- GaPt5P (P4/mmm): r²SCAN electrons per atom (filled shells, Pt 5d) 8.9, band centre from the Fermi level (filled shells, Pt 5d) -3.84 eV, electrons per atom (filled shells, Ga 4s) 1.2, band centre from the Fermi level (filled shells, Ga 4s) -7.55 eV, electrons per atom (filled shells, Ga 4p) 2.2, band centre from the Fermi level (filled shells, Ga 4p) -5.16 eV
- HfTcCoSn (F-43m): r²SCAN electrons per atom (filled shells, Hf 5d) 3.1, band centre from the Fermi level (filled shells, Hf 5d) -2.91 eV, electrons per atom (filled shells, Tc 4d) 6.5, band centre from the Fermi level (filled shells, Tc 4d) -2.17 eV, electrons per atom (filled shells, Co 3d) 7.9, band centre from the Fermi level (filled shells, Co 3d) -2.17 eV
- AcCaKCl6 (P-31c): r2SCAN+rVV10 electrons per atom (filled shells, K 3p) 6.0, band centre from the valence band top (filled shells, K 3p) -10.79 eV, electrons per atom (filled shells, Ac 6d) 1.5, electrons per atom (filled shells, Ac 5f) 0.5, band centre from the valence band top (filled shells, Ac 5f) -0.83 eV, electrons per atom (filled shells, Cl 3p) 5.6
- Co11Mn4Ge5 (R-3m): r²SCAN electrons per atom (filled shells, Mn 3d) 5.8, band centre from the Fermi level (filled shells, Mn 3d) -2.49 eV, electrons per atom (filled shells, Co 3d) 7.9, band centre from the Fermi level (filled shells, Co 3d) -2.29 eV, electrons per atom (filled shells, Ge 4s) 1.4, band centre from the Fermi level (filled shells, Ge 4s) -10.18 eV
- Ir3Hf2Ca (P4/mmm): r²SCAN electrons per atom (filled shells, Hf 5d) 3.0, band centre from the Fermi level (filled shells, Hf 5d) -3.75 eV, electrons per atom (filled shells, Ir 5d) 8.1, band centre from the Fermi level (filled shells, Ir 5d) -3.16 eV
- Ga2AgY2 (C2/m): r²SCAN electrons per atom (filled shells, Ga 4p) 2.6, band centre from the Fermi level (filled shells, Ga 4p) -2.02 eV
- Ta2Sr3O8 (R-3m): r²SCAN electrons per atom (filled shells, Ta 5d) 2.6, band centre from the valence band top (filled shells, Ta 5d) -2.55 eV, electrons per atom (filled shells, O 2p) 5.0, band centre from the valence band top (filled shells, O 2p) -1.47 eV
- Bi2PtPd4 (C2/m): r²SCAN electrons per atom (filled shells, Bi 6p) 3.0, band centre from the Fermi level (filled shells, Bi 6p) -4.16 eV
- InZnIr (Pmmm): r²SCAN electrons per atom (filled shells, In 5p) 2.2, band centre from the Fermi level (filled shells, In 5p) -4.09 eV
- TiGa2SrO6 (C2/c): r²SCAN electrons per atom (filled shells, O 2p) 5.0, band centre from the valence band top (filled shells, O 2p) -1.93 eV
- GaNiMg (Imma): r²SCAN electrons per atom (filled shells, Ni 3d) 9.0, band centre from the Fermi level (filled shells, Ni 3d) -1.90 eV, electrons per atom (filled shells, Ga 4s) 1.2, band centre from the Fermi level (filled shells, Ga 4s) -7.33 eV, electrons per atom (filled shells, Ga 4p) 3.0, band centre from the Fermi level (filled shells, Ga 4p) -3.75 eV
- NiCrO4 (Cmcm): r2SCAN+U electrons per atom (filled shells, Ni 3d) 8.1, band centre from the valence band top (filled shells, Ni 3d) -2.52 eV, electrons per atom (filled shells, Cr 3d) 3.9, band centre from the valence band top (filled shells, Cr 3d) -4.07 eV, electrons per atom (filled shells, O 2p) 4.8, band centre from the valence band top (filled shells, O 2p) -2.85 eV
- LaRh2Bi2 (P4/nmm): r²SCAN electrons per atom (filled shells, Bi 6s) 1.6, band centre from the Fermi level (filled shells, Bi 6s) -11.54 eV, electrons per atom (filled shells, Bi 6p) 3.2, band centre from the Fermi level (filled shells, Bi 6p) -3.56 eV
- AlRu6Ti5 (Immm): r²SCAN electrons per atom (filled shells, Ti 3d) 2.7, band centre from the Fermi level (filled shells, Ti 3d) -2.44 eV, electrons per atom (filled shells, Ru 4d) 7.4, band centre from the Fermi level (filled shells, Ru 4d) -2.60 eV, electrons per atom (filled shells, Al 3p) 2.3, band centre from the Fermi level (filled shells, Al 3p) -3.37 eV
- MnCo2Zn (P4/mmm): r²SCAN electrons per atom (filled shells, Mn 3d) 5.8, band centre from the Fermi level (filled shells, Mn 3d) -2.11 eV, electrons per atom (filled shells, Co 3d) 8.0, band centre from the Fermi level (filled shells, Co 3d) -1.72 eV, electrons per atom (filled shells, Zn 3d) 9.9, band centre from the Fermi level (filled shells, Zn 3d) -7.17 eV
- VCaBr4 (C2/m): r2SCAN+U+rVV10 electrons per atom (filled shells, V 3d) 3.6, band centre from the valence band top (filled shells, V 3d) -0.84 eV, electrons per atom (filled shells, Br 4p) 5.6, band centre from the valence band top (filled shells, Br 4p) -2.92 eV